Simulation summary

Calculations on the (10-10) surface plane of hexagonal CsZrBr<sub>3</sub> (P6<sub>3</sub>/mmc) (13.8 Å film) with PBEsol yield a DOS near E<sub>F</sub> (about ±0.2 eV) of 0.504 states/eV per atom.

With r2SCAN, we obtain for tetragonal HfCoNiSi<sub>2</sub> (I-4m2) a DOS near E<sub>F</sub> (about ±0.2 eV) of 0.374 states/eV per atom, an electron spin polarization in an energy window around E<sub>F</sub> of 4.50 % and a maximum local spin moment of 0.916 μB.

Calculations on an isolated sheet of rhombohedral Bi<sub>3</sub>Se<sub>4</sub> (R-3m) (2 layers) with LDA yield a DOS near E<sub>F</sub> (about ±0.2 eV) of 0.368 states/eV per atom.

With r2SCAN, we obtain for the (100) surface plane of orthorhombic CoNiSi (Pmn2<sub>1</sub>) (7.4 Å film) a DOS near E<sub>F</sub> (about ±0.2 eV) of 1.022 states/eV per atom.

Calculations on B2 TiRu (Pm-3m) with LDA yield a DOS near E<sub>F</sub> (about ±0.2 eV) of 0.265 states/eV per atom and an average Fermi velocity of 7.059 10⁵ m/s.

With RPBE, we obtain for the (110) surface plane of orthorhombic FeNiB<sub>2</sub> (Amm2) (6.2 Å film) a DOS near E<sub>F</sub> (about ±0.2 eV) of 0.490 states/eV per atom, an electron spin polarization in an energy window around E<sub>F</sub> of -8.70 % and a maximum local spin moment of 1.315 μB.

With LDA, we obtain for the (010) surface of HfTiGe2 (Amm2) (5.8 Å film) a DOS near E<sub>F</sub> (about ±0.2 eV) of 0.819 states/eV per atom.

With LDA, we obtain for the (010) surface plane of orthorhombic PdNiGeSi (Pmc2<sub>1</sub>) (17.7 Å film) a DOS near E<sub>F</sub> (about ±0.2 eV) of 0.373 states/eV per atom.

With PBE, we obtain for tetragonal Nb<sub>3</sub>NiZn (I4mm) a DOS near E<sub>F</sub> (about ±0.2 eV) of 0.699 states/eV per atom, a modulus of rigidity (Hill average) of 53.59 GPa, a VRH-averaged elastic modulus E of 144.7 GPa, an elastic stiffness constant C<sub>11</sub> of 220.8 GPa, an elastic stiffness constant C<sub>12</sub> of 138.6 GPa and an elastic stiffness constant C<sub>13</sub> of 118.8 GPa.

With PBE, we obtain for hexagonal AlV (P-6m2) a DOS near E<sub>F</sub> (about ±0.2 eV) of 0.681 states/eV per atom.

Calculations on the (100) surface plane of tetragonal PtPdSi (I-4m2) (6.1 Å film) with PW91 yield a DOS near E<sub>F</sub> (about ±0.2 eV) of 0.235 states/eV per atom.

Calculations on the (110) surface plane of fcc lithium metal (6.1 Å film) with PBE yield a DOS near E<sub>F</sub> (about ±0.2 eV) of 0.578 states/eV per atom.